Calculated properties

formula, space group, case, theory, remark, E_surf [J m-2]
BaPtBi, F-43m, (100) surface, r2SCAN+rVV10, perhaps lowered by a distortion, 0.40
LuRhO₃ perovskite, -, (201) surface plane, r²SCAN, -, 1.95
Ba24RhN7F24, Cm, (20-1) surface, r²SCAN, -, 0.27
triclinic Y₈AlSi₂O₁₆(AsO₄), P1, (10-1) surface plane, r²SCAN, -, 0.85
monoclinic Ga₂Ge₂O₇, C2/c, (11-1) surface plane, r²SCAN, -, 0.93
orthorhombic K₂TiS₃, Cmcm, (101) surface plane, r2SCAN+rVV10, -, 0.40
orthorhombic Na₂MgCl₄, Imma, (010) surface plane, r2SCAN+rVV10, -, 0.34
monoclinic sodium cuprate(III), P2₁/c, (121) surface plane, r2SCAN+U+rVV10, -, 1.09
TiCoGa4Al, P4/mmm, "(113) surface, no spin", r2SCAN+rVV10, -, 1.50
tetragonal La₄NiBi₂, I-42d, "(101) surface plane, no spin", GGA-PBEsol, -, 0.84
rhombohedral ScTaMnCo₃, R3m, (10-14) surface plane, r²SCAN, -, 2.33
cubic W₃NiGa₂C, Fd-3m, "(110) surface plane, no spin", GGA-PBEsol, -, 2.50
monoclinic LiTa₃O₈, P2₁/c, (21-2) surface plane, r²SCAN, -, 1.15
rhombohedral TlScO₂, R-3m, (0001) surface plane, r2SCAN+rVV10, -, 0.15
rhombohedral Zr₃TlC₂S₂, R-3m, (0001) surface plane, r²SCAN, -, 0.12
triclinic (C₁₆H₁₇ONSe)(C₁₆H₁₇O₂N), P1, (101) surface plane, r2SCAN+D4, -, 0.14
rhombohedral LiCaMg₃N₃, R3m, (0001) surface plane, r2SCAN+rVV10, may be polar, 1.09
rhombohedral Hf₄OsIrPd₂Sn₂AsTe, R3m, (10-11) surface plane, r²SCAN, may be polar, 1.79
orthorhombic CoIr₂, Immm, (001) surface plane, r²SCAN, -, 2.69
orthorhombic ScPtGe, Pnma, (210) surface plane, r²SCAN, -, 1.49
monoclinic Li₃Zn₄NbS₈, P2, (110) surface plane, r²SCAN, may be polar, 0.77
rhombohedral Zr₁₅WO₉N₁₆, R3, (40-41) surface plane, r²SCAN, -, 1.28
monoclinic Zr₄W₃Re₅, Pm, (001) surface plane, r²SCAN, -, 2.88
Sc15Ru8OsPt7Si, Cm, (001) surface, GGA-PBEsol, -, 1.91